DFT results

ωB97X-D3(BJ) run on gaseous RuH2(PF3)3, name: dihydridotris(trifluorophosphine)ruthenium finished: largest H-Ru-P angle = 176 degrees, smallest P-Ru-P angle = 101 degrees, largest P-Ru-P angle = 153 degrees